NbW3S8, sheet by DFT (PBEsol) => work function 5.80 eV
Sb1 Sn2 (P2, no. 3) by DFT (PBE) (remark: doubtful) => density of states within about 0.4 eV of the Fermi level 0.501 states/eV per atom
Ge1 Mg1 O2 (P4/nmm, no. 129) by rev-vdW-DF2 => mean electron effective mass 0.48 m_e
magnesium germanium nitride (MgGeN2) (P3m1, no. 156), +2% (0001) biaxial strain by DFT (PBEsol) (remark: without LO-TO splitting) => highest zone-center phonon frequency 795 cm-1
Au2 Ca1 Se4 Zr1 (I-4m2, no. 119) by DFT (PBE) => density of states within about 0.2 eV of the Fermi level 0.295 states/eV per atom
ordered In0.2Sc0.8N (R3m, no. 160) by SevenNet-0 (machine-learned potential) => elastic constant C44 39.73 GPa, Poisson's ratio (Hill average) 0.350, longitudinal speed of sound in a polycrystal 7.098 km/s, transverse speed of sound in a polycrystal 3.409 km/s, elastic Debye temperature 463.2 K
Cr8 Pd1 Sb4 Si2 (I-42m, no. 121) by DFT (PBE) => formation energy 0.03 eV/atom
Ba2 Cr1 Ni1 O6 (P4/mmm, no. 123) by CHGNet 0.3.0 (machine-learned potential) (remark: doubtful: it relaxed to a cell whose proportions differ from the given one's by over 8%) => volume 13.1 Å³/atom
Hf1 O6 Pb2 Ti1 (P4mm, no. 99), -1.6% (110) biaxial strain by DFT (PBEsol) => strain normal to the (110) plane 1.133 %
NbRu2Mn (Fm-3m) by PW91 => density of states within about 0.2 eV of the Fermi level 0.742 states/eV per atom, mean Fermi velocity 3.416 10⁵ m/s, spin polarisation near the Fermi level 66.72 %, largest spin moment on one atom 3.381 μB
ScZnAlO4 (R3m), -2% biaxial strain in the (0001) plane by DFT (PBEsol) => energy relative to the unstrained cell 9.286 meV/atom, mean in-plane stress, positive in tension -6.842 GPa
TiVSnS6, sheet, +1% biaxial strain in its plane by DFT (PBEsol) => mean distance to the nearest neighbour 2.389 Å, height between the outermost atoms 2.913 Å, shortest distance from Ti to its first shell of neighbours 2.392 Å, longest distance from Ti to its first shell of neighbours 2.457 Å
Co1 Ru1 (Pm, no. 6), +1.5% (001) biaxial strain by DFT-LDA => net magnetic moment 0.36 μB/atom
Cu2 Ni2 O3 (Fddd, no. 70) by r2SCAN meta-GGA => largest spin moment on one atom 1.340 μB
PdAg5Sn2 (Pmm2) by MACE-MPA-0 (machine-learned potential) => bulk modulus 72 GPa
B2 N1 P1 (P-6m2, no. 187) by r2SCAN meta-GGA (remark: doubtful: it includes the strain energy of another functional's geometry) => formation energy 0.13 eV/atom